{"formula": "MoCoNi₂", "sg": "Pmmm, #47", "xc": "DFT-PBEsol", "remark": "not the ground state", "calculated density [g/cc]": 9.843, "average nearest-neighbor distance ⟨dNN⟩ [Å]": 2.432, "a-axis length [Å]": 2.543, "b-axis length [Å]": 3.644, "cell length c [Å]": 4.956, "Mo-site bond length averaged over the 12 nearest neighbours [Å]": 2.548}
{"formula": "PbVO₂S", "sg": "P4/mmm, #123", "case": "at 3 gigapascals", "xc": "DFT-PBE", "average DOS within approximately ±0.2 eV of the Fermi level [states/eV per atom]": 0.321, "spin polarization near the Fermi level [%]": 76.56, "maximum local spin moment [μ_B]": 1.038}